DFT results

Task: estimate the PBEsol on HSE06 geometries result for interstitial H (charge -1; 4.0 Å into the amorphous SiO2 from the interface at the N face (000-1) of GaN; nearest its centre are H at 0.0 Å, Ga at 1.5 Å and O at 2.6 Å) in a stack of SiO2 on polar GaN surfaces (remark: atoms' shifts narrowly missed their lab check; one small model of the interface; atoms move off their sites).
Answer: initial-state O 1s BE shift due to the defect for the atom with the higher of 2 distinct values 3.0 Å from its center -0.24 eV, initial-state Si 2p BE with the defect minus that without it, for one atom 3.1 Å from the defect center -0.10 eV, initial-state O 1s core-level shift (CLS) in binding energy due to the defect for a single atom at 3.2 Å from its centre (lower in value of 2 inequivalent sites there) -0.45 eV, initial-state O 1s BE shift due to the defect for the atom with the higher of 2 distinct values 3.2 Å from its center -0.22 eV, initial-state O 1s BE with the defect minus that without it, for one atom 3.4 Å from the defect center -0.16 eV and initial-state Si 2p core-level shift (CLS) in binding energy due to the defect for a single atom at 3.5 Å from its centre (lower in value of 2 inequivalent sites there) -0.45 eV

Task: estimate the PBEsol on HSE06 geometries result for a Si dangling bond (backed by three Si, a centre of the Pb family) (charge -1; 1.2 Å into the Si from the interface; nearest its centre are Si at 0.0 Å, Si at 2.3 Å and Si at 2.3 Å) in a stack of SiO2/Si(001) stack (structure 2) (remark: atoms' shifts narrowly missed their lab check; one small model of the interface).
Answer: initial-state O 1s core-level shift (CLS) in binding energy due to the defect for a single atom at 3.9 Å from its centre (lower in value of 2 inequivalent sites there) -0.36 eV, initial-state O 1s BE shift due to the defect for the atom with the higher of 2 distinct values 3.9 Å from its center -0.29 eV and initial-state Si 2p BE with the defect minus that without it, for one atom 4.0 Å from the defect center -0.38 eV

Task: estimate the PBEsol on HSE06 geometries result for an O vacancy (charge 0; 4.6 Å into the amorphous SiO2 from the interface at the Si face (0001) of 4H-SiC; nearest its centre are Si at 1.3 Å, Si at 1.3 Å and O at 2.4 Å) in a stack of nitrided SiO2 on the 4H-SiC{0001} faces (remark: atoms' shifts narrowly missed their lab check; one small model of the interface).
Answer: initial-state O 1s BE with the defect minus that without it, for one atom 3.1 Å from the defect center 0.07 eV, initial-state O 1s BE with the defect minus that without it, for one atom 3.3 Å from the defect center -0.06 eV, initial-state Si 2p BE with the defect minus that without it, for one atom 3.4 Å from the defect center 0.00 eV, initial-state O 1s BE with the defect minus that without it, for one atom 3.5 Å from the defect center 0.03 eV, initial-state Si 2p BE with the defect minus that without it, for one atom 3.7 Å from the defect center 0.03 eV and initial-state N 1s BE with the defect minus that without it, for one atom 3.8 Å from the defect center -0.03 eV

Task: estimate the PBEsol on HSE06 geometries result for a Si dangling bond (backed by two Si and one O) (charge 0; spin moment 1 μB; 0.6 Å into the Si from the Si/SiO2 interface at the channel's upper face; nearest its centre are Si at 0.0 Å, O at 1.7 Å and Si at 2.3 Å) in a stack of HfO2/SiO2 on Si(001) (model 2) (remark: atoms' shifts narrowly missed their lab check; one small model of the interface).
Answer: initial-state O 1s BE with the defect minus that without it, for one atom 3.8 Å from the defect center 0.00 eV, initial-state Si 2p BE with the defect minus that without it, for one atom 3.8 Å from the defect center 0.00 eV, mean defect-induced chemical shift of the silicon 2p binding energy (initial state, 3 atoms at 3.9 Å from the defect centre) 0.00 eV, initial-state O 1s BE with the defect minus that without it, for one atom 4.0 Å from the defect center 0.00 eV, initial-state O 1s BE with the defect minus that without it, for one atom 4.2 Å from the defect center 0.02 eV and initial-state Si 2p BE with the defect minus that without it, for one atom 4.2 Å from the defect center 0.01 eV

Q: What does PBEsol on HSE06 geometries give for Si on Zn's site with added H (charge +1; 2.6 Å into the amorphous InGaZn4O7 from the interface; nearest its centre are O at 1.1 Å, H at 1.3 Å and Si at 1.3 Å) in a stack of amorphous Al2O3/amorphous InGaZn4O7 heterostructure (remark: atoms' shifts narrowly missed their lab check; one small model of the interface; includes a wider rearrangement of the stack)?
A: The initial-state O 1s BE with the defect minus that without it, for one atom 1.1 Å from the defect center is 0.30 eV, the initial-state O 1s core-level shift (CLS) in binding energy due to the defect for a single atom at 2.2 Å from its centre (lower in value of 2 inequivalent sites there) is 0.72 eV, the initial-state O 1s BE shift due to the defect for the atom with the higher of 2 distinct values 2.2 Å from its center is 1.40 eV, the initial-state O 1s BE with the defect minus that without it, for one atom 2.3 Å from the defect center is 1.41 eV, the initial-state O 1s core-level shift (CLS) in binding energy due to the defect for a single atom at 2.8 Å from its centre (lower in value of 2 inequivalent sites there) is -0.28 eV and the initial-state O 1s BE shift due to the defect for the atom with the higher of 2 distinct values 2.8 Å from its center is 1.21 eV.

Q: What does PBEsol on HSE06 geometries give for an O vacancy with added N (charge +1; 5.2 Å into the amorphous Al2O3 from the interface; nearest its centre are N at 0.0 Å, O at 1.5 Å and Al at 1.9 Å) in a stack of amorphous Al2O3/amorphous In3GaZn2O8 heterostructure (remark: atoms' shifts narrowly missed their lab check; one small model of the interface; includes a wider rearrangement of the stack)?
A: The initial-state O 1s BE with the defect minus that without it, for one atom 1.5 Å from the defect center is 2.04 eV, the initial-state Al 2p BE with the defect minus that without it, for one atom 1.9 Å from the defect center is 0.28 eV, the mean defect-induced chemical shift of the aluminum 2p binding energy (initial state, 2 atoms at 2.0 Å from the defect centre) is -0.03 eV, the initial-state O 1s core-electron binding energy shift (ΔCEBE) induced by the defect on one atom lying 2.7 Å from its centre, the 3rd of 3 classes at that radius from highest to lowest value is 0.04 eV, the initial-state O 1s core-electron binding energy shift (ΔCEBE) induced by the defect on one atom lying 2.7 Å from its centre, the 2nd of 3 classes at that radius from highest to lowest value is 0.42 eV and the defect-induced O 1s core-level binding energy shift (initial-state approximation, single atom at 2.7 Å from the defect centre, highest-valued of 3 groups there) is 0.72 eV.

Q: What does PBEsol on HSE06 geometries give for an O vacancy with added N (charge -1; 0.9 Å into the amorphous InGaZnO4 from the interface; nearest its centre are N at 0.0 Å, Si at 1.7 Å and Ga at 1.9 Å) in a stack of amorphous SiO2/amorphous InGaZnO4 heterostructure (remark: atoms' shifts narrowly missed their lab check; one small model of the interface)?
A: The initial-state O 1s BE with the defect minus that without it, for one atom 3.0 Å from the defect center is -0.30 eV, the initial-state O 1s core-level shift (CLS) in binding energy due to the defect for a single atom at 3.2 Å from its centre (lower in value of 2 inequivalent sites there) is -0.58 eV, the initial-state O 1s BE shift due to the defect for the atom with the higher of 2 distinct values 3.2 Å from its center is -0.29 eV, the initial-state O 1s core-level shift (CLS) in binding energy due to the defect for a single atom at 3.3 Å from its centre (lower in value of 2 inequivalent sites there) is -0.32 eV, the initial-state O 1s BE shift due to the defect for the atom with the higher of 2 distinct values 3.3 Å from its center is -0.25 eV and the initial-state Zn 2p BE with the defect minus that without it, for one atom 3.6 Å from the defect center is -0.22 eV.

Q: What does PBEsol on HSE06 geometries give for an O vacancy with added N (charge +3; spin moment 2 μB; 2.2 Å into the amorphous Al2O3 from the interface; nearest its centre are N at 0.0 Å, O at 1.2 Å and Al at 2.0 Å) in a stack of amorphous Al2O3/amorphous InGaZnO4 heterostructure (remark: atoms' shifts narrowly missed their lab check; one small model of the interface; includes a wider rearrangement of the stack; atoms move off their sites)?
A: The initial-state O 1s binding-energy shift caused by the defect (one atom 3.4 Å from the defect's centre, the 4th highest in value of 4 sorts there) is 0.42 eV, the initial-state O 1s core-electron binding energy shift (ΔCEBE) induced by the defect on one atom lying 3.4 Å from its centre, the 3rd of 4 classes at that radius from highest to lowest value is 0.60 eV, the initial-state O 1s core-electron binding energy shift (ΔCEBE) induced by the defect on one atom lying 3.4 Å from its centre, the 2nd of 4 classes at that radius from highest to lowest value is 0.91 eV and the defect-induced O 1s core-level binding energy shift (initial-state approximation, single atom at 3.4 Å from the defect centre, highest-valued of 4 groups there) is 1.57 eV.